Computed values

When the bond-scission step acac(ad) → CH$_{3}$C(O)CC(CH$_{3}$)O(ad) + H(ad) on the Ir(111) facet (acac: acetylacetonate) is calculated with rev-vdW-DF2 (remark: this method missed its lab check), the E$_{a}$ from the adsorbed reactant is 0.50 eV. When the reaction Ru(C2H5)Cp(CO)* → Ru(C2H5)(Cp)* + CO* on Ru(10-11) is calculated with r²SCAN+rVV10//rev-vdW-DF2 (remark: the same calculation in rev-vdW-DF2 missed its lab check; a bond is so stretched that an adsorbate may be little more than its pieces; the barrier may be far too high, as the path may not begin at the reactant's lowest pose; the path may not begin at the reactant's pose), the E$_{a}$ from the adsorbed reactant is 0.93 eV. When the elementary step MoO* → Mo* + O* on Mo(110) in the presence of 7.1 preadsorbed C* per nm² (1.12 nm² surface supercell) is calculated with r²SCAN+rVV10//rev-vdW-DF2 (remark: the same calculation in rev-vdW-DF2 missed its lab check on clean surfaces' barriers; the surface itself rearranges; the layer rearranges into a higher form than its reference, and a lower one may exist; the layer has a lower arrangement that the search missed; the search may have missed a lower arrangement of the layer; may include a further rebuilding of the surface; only an estimate, as no saddle converged), the E$_{a}$ from the adsorbed reactant is 0.96 eV. We ran r²SCAN+rVV10//rev-vdW-DF2 on SiF$_{2}$I$_{2}$* ⟶ SiF$_{2}$I* + I* at the Si-terminated (011) facet of RhSi (MnP structure type, lattice constants b < a < c) (remark: the same calculation in rev-vdW-DF2 missed its lab check) and found that its E$_{a}$ from the adsorbed reactant is 0.29 eV and its E$_{TS}$ relative to the gas-phase reactant is -0.44 eV. When the elementary step CC(CF$_{3}$)O* + * → CF$_{3}$CO* + C* on Rh(211) is calculated with r²SCAN+rVV10//rev-vdW-DF2 (remark: the same calculation in rev-vdW-DF2 missed its lab check; the slab's lower magnetic state isn't used), the E$_{a}$ from the adsorbed reactant is 1.23 eV. When the surface reaction Al(CH$_{3}$)I$_{2}$_ads → AlI$_{2}$_ads + CH$_{3}$_ads over Cu(111) is calculated with r²SCAN+rVV10//rev-vdW-DF2 (remark: the same calculation in rev-vdW-DF2 missed its lab check), the E$_{a}$ from the adsorbed reactant is 1.33 eV and the E$_{TS}$ relative to the gas-phase reactant is -1.43 eV. We ran optB88-vdW//rev-vdW-DF2 on the ligand dissociation step Al[MeC(NiPr)2](C$_{2}$H$_{5}$)* → Al(C$_{2}$H$_{5}$)* + MeC(NiPr)2* on the Al/Co-terminated (110) facet of CoAl (iPr-amd: N,N'-diisopropylacetamidinate) (remark: the same calculation in rev-vdW-DF2 missed its lab check) and found that its E$_{a}$ from the adsorbed reactant is 0.60 eV. When TiH(NH$_{2}$)Cl* → TiH(NH$_{2}$)* + Cl* on N/Ti-terminated TiN(100) is calculated with r²SCAN+rVV10//rev-vdW-DF2 (remark: the same calculation in rev-vdW-DF2 missed its lab check), the E$_{a}$ from the adsorbed reactant is 1.23 eV. When the reaction cyclo[CH(SiH2)CHCHCHCH]* → cyclo[CH(SiH)CHCHCHCH]* + H* on Si-terminated IrSi(011) (axes b < a < c) is calculated with RPBE//rev-vdW-DF2, the E$_{a}$ from the adsorbed reactant is 0.11 eV. We ran optB88-vdW//rev-vdW-DF2 on the reaction CH3Cl* → CH3* + Cl* on Al-terminated θ-CuAl2(001) (remark: the same calculation in rev-vdW-DF2 missed its lab check) and found that its E$_{a}$ from the adsorbed reactant is 0.39 eV and its E$_{TS}$ relative to the gas-phase reactant is 0.03 eV. When the surface reaction cyclo[C(CH$_{2}$CH$_{3}$)(SiI)CHCHCHCH](ads) → EtCp(ads) + SiI(ads) on NiSi(111) with mixed Ni/Si termination is calculated with RPBE//rev-vdW-DF2, the E$_{a}$ from the adsorbed reactant is 0.61 eV. When the breakup of surface-bound SiCl$_{3}$F into surface-bound SiCl$_{2}$F and Cl fragments on (021)-oriented, Si-terminated C49 TiSi$_{2}$ (crystal axes chosen so that a < c < b) is calculated with r²SCAN+rVV10//rev-vdW-DF2 (remark: the same calculation in rev-vdW-DF2 missed its lab check; the saddle is mainly another motion than the bond's breaking), the E$_{a}$ from the adsorbed reactant is 0.58 eV and the E$_{TS}$ relative to the gas-phase reactant is 0.23 eV. When the reaction Ta(CH3NCH2)(N(CH3)2)* → Ta(N(CH3)2)* + CH3NCH2* on Al-terminated Al3Ta(110) is calculated with RPBE//rev-vdW-DF2 (remark: a much lower path may exist), the E$_{a}$ from the adsorbed reactant is 1.85 eV. When H loss from adsorbed C$_{2}$H$_{6}$ to give C$_{2}$H$_{5}$* and H* on β-Mo$_{2}$N(001) with Mo/N termination is calculated with optB88-vdW//rev-vdW-DF2 (remark: the same calculation in rev-vdW-DF2 missed its lab check), the E$_{a}$ from the adsorbed reactant is 0.76 eV and the E$_{TS}$ relative to the gas-phase reactant is 0.38 eV. We ran optB88-vdW//rev-vdW-DF2 on the reaction AlCpI2* → AlI2* + (Cp)* on Al/Rh-terminated RhAl(110) (remark: the same calculation in rev-vdW-DF2 missed its lab check; close to its periodic image, so may depend on the cell's size; the barrier may be far too high, as the path may not begin at the reactant's lowest pose; only an estimate, as no saddle converged) and found that its E$_{a}$ from the adsorbed reactant is 1.12 eV and its E$_{TS}$ relative to the gas-phase reactant is -1.85 eV. When the reaction HiPr-amd* → iPr-amd* + H* on Si-terminated NiSi2(111) (HiPr-amd: N,N'-diisopropylacetamidine, iPr-amd: N,N'-diisopropylacetamidinate) is calculated with r²SCAN+rVV10//rev-vdW-DF2 (remark: the same calculation in rev-vdW-DF2 missed its lab check), the E$_{a}$ from the adsorbed reactant is 0.82 eV and the E$_{TS}$ relative to the gas-phase reactant is -0.77 eV. When the dissociation of adsorbed NH$_{2}$NH into adsorbed NH$_{2}$N and H on W(110) is calculated with rev-vdW-DF2 (remark: this method missed its lab check), the E$_{a}$ from the adsorbed reactant is 1.07 eV. When the reaction Al(CH3CH(CH2)CH3)(CH2CHCH2)* → Al(CH2CHCH2)* + CH3CH(CH2)CH3* on Al/Ni-terminated NiAl(110) is calculated with optB88-vdW//rev-vdW-DF2 (remark: the same calculation in rev-vdW-DF2 missed its lab check), the E$_{a}$ from the adsorbed reactant is 0.69 eV. We ran RPBE//rev-vdW-DF2 on the reaction C2H2* → CHC* + H* on Si-terminated Mo5Si3(110) and found that its E$_{a}$ from the adsorbed reactant is 1.71 eV and its E$_{TS}$ relative to the gas-phase reactant is -0.36 eV. We ran optB88-vdW//rev-vdW-DF2 on CH$_{3}$CH(CH$_{3}$)O(ads) → CH$_{3}$C(CH$_{3}$)O(ads) + H(ads) on Al-terminated γ-TiAl(110) (remark: the same calculation in rev-vdW-DF2 missed its lab check) and found that its E$_{a}$ from the adsorbed reactant is 1.63 eV. When Al(CH$_{3}$)$_{2}$Br* → Al(CH$_{3}$)$_{2}$* + Br* on Al/Sc-terminated Al$_{3}$Sc(111) is calculated with r²SCAN+rVV10//rev-vdW-DF2 (remark: the same calculation in rev-vdW-DF2 missed its lab check; the saddle is mainly another motion than the bond's breaking), the E$_{a}$ from the adsorbed reactant is 0.22 eV and the E$_{TS}$ relative to the gas-phase reactant is -1.31 eV. We ran optB88-vdW//rev-vdW-DF2 on I atom transfer from adsorbed SiF$_{2}$I to the Si-terminated (112) surface of tetragonal MoSi$_{2}$, leaving SiF$_{2}$* (remark: the same calculation in rev-vdW-DF2 missed its lab check; further bonds break past the saddle) and found that its E$_{a}$ from the adsorbed reactant is 0.68 eV. When the reaction (CH3)2NNH2* → CH3N(CH3)NH* + H* on N-terminated ε-TaN(10-11) is calculated with optB88-vdW//rev-vdW-DF2 (remark: the same calculation in rev-vdW-DF2 missed its lab check), the E$_{a}$ from the adsorbed reactant is 0.44 eV and the E$_{TS}$ relative to the gas-phase reactant is -1.70 eV. When CH$_{2}$CCHCCH* → CHCCHCCH* + H* on Al/Ir-terminated IrAl(110) is calculated with r²SCAN+rVV10//rev-vdW-DF2 (remark: the same calculation in rev-vdW-DF2 missed its lab check), the E$_{a}$ from the adsorbed reactant is 0.47 eV and the E$_{TS}$ relative to the gas-phase reactant is -3.61 eV.